Simulation summary

* RbMgFe2Cl8 [C2/m, monoclinic]: r2SCAN Weiss temperature θ_W 14 K
* Cs2PbMnBr6 [P-3m1, trigonal]: r2SCAN+U+rVV10 Weiss temperature θ_W -6.3 K